At the optB88-vdW//rev-vdW-DF2 level, SiH3N(CH3)2 adsorbed on Co/Si-terminated CoSi(100) precovered with 3.4 N(CH3)2 per nm² (1.17 nm² cell) (remark: the same calculation in rev-vdW-DF2 missed its lab check on clean surfaces; the layer rearranges into a higher form than its reference, and a lower one may exist; it may split as it lands; an adsorbed state may be short-lived) shows a change in E_ads with respect to the pristine surface (positive = less strongly bound) of 0.83 eV.

At the r2SCAN+rVV10//rev-vdW-DF2 level, chd adsorbed on Rh(111) precovered with 1.3 hfac per nm² (1.57 nm² cell, chd: 1,3-cyclohexadiene, hfac: hexafluoroacetylacetonate) (remark: the same calculation in rev-vdW-DF2 missed its lab check on clean surfaces; the slab's lower magnetic state isn't used; the clean surface's cell may differ in width) shows a change in E_ads with respect to the pristine surface (positive = less strongly bound) of -0.22 eV.

At the r2SCAN+rVV10//rev-vdW-DF2 level, RuCl₄ on CH₃-precovered Ru(0001) (5.9 CH₃/nm²) (1.02 nm² surface supercell) (remark: the same calculation in rev-vdW-DF2 missed its lab check on clean surfaces; it may split as it lands; may be bound too weakly, as this method favours another spin) shows a change in E_ads with respect to the pristine surface (positive = less strongly bound) of 2.11 eV.

At the RPBE//rev-vdW-DF2 level, Zn(C₂H₅)₂ adsorbed on the Mo(110) surface precovered with 5.3 × 10^14 I atoms/cm² (1.12 nm² surface supercell) (remark: the same calculation in rev-vdW-DF2 missed its lab check on clean surfaces; an adsorbed state may be short-lived; it may split as it lands) shows a change in E_ads with respect to the pristine surface (positive = less strongly bound) of 1.40 eV.